Simulation summary

Q: What does DFT-r2SCAN give for CaPd3Si6Sr2 (space group C2/m)?
A: The electronic density of states near the Fermi level (within about 0.4 eV) is 0.274 states/eV per atom.

Task: estimate the MACE-MPA-0 (machine-learned potential) result for O4ScTa (space group I-4m2).
Answer: atomic volume 14 Å³ per atom

Task: estimate the MACE-MPA-0 (machine-learned potential) result for AsCl6K2Tl (space group R3) (+0.8% biaxial strain in the (11-20) plane).
Answer: E_strain 0.223 meV per atom and mean in-plane normal stress in the tension-positive convention 0.129 GPa

Task: estimate the DFT-r2SCAN result for CaAl2C2 (space group P-3m1) (-2.4% biaxial strain in the (0001) plane).
Answer: computed energy gap 1.1 eV

Q: What does DFT-r2SCAN give for CsF6TlZr (space group P312) (remark: doubtful: two programs disagree under PBEsol)?
A: The lattice parameter c is 5.589 Å.

Task: estimate the DFT-HSE06 result for AgGa2Zr (space group P4/mmm) (remark: without LO-TO splitting).
Answer: maximum zone-center phonon frequency (no LO-TO splitting) 220 cm-1

Task: estimate the DFT-PBEsol result for GeLiRuTa (space group F-43m).
Answer: CBM effective mass 0.37 m₀

Q: What does DFT-r2SCAN give for CdSb4Sn2Zn (space group I-4) (at 4.5 GPa)?
A: The unit-cell edge length a is 6.255 Å, the lattice parameter c is 12.51 Å, the calculated density is 6.120 g cm⁻³ and the avg. NN distance r_NN is 2.644 Å.

Q: What does r2SCAN+D3(BJ) give for HILu (space group R-3m)?
A: The atomic volume is 22 Å³ per atom.

Q: What does DFT (LDA) give for BaCu2Al (space group R-3m) (+1.5% uniaxial strain along [0001]) (remark: without LO-TO splitting)?
A: The maximum zone-center phonon frequency (no LO-TO splitting) is 339 cm-1.

Task: estimate the DFT-PBEsol result for GeKMg3P4Rb (space group P2) (+2.4% uniaxial strain along [001]) (remark: without LO-TO splitting).
Answer: maximum zone-center phonon frequency (no LO-TO splitting) 374 cm-1

Q: What does DFT-r2SCAN give for CaF6LaNa (space group P3) (-2% biaxial strain in the (0001) plane)?
A: The E_strain is 4.314 meV per atom and the mean in-plane normal stress in the tension-positive convention is -2.651 GPa.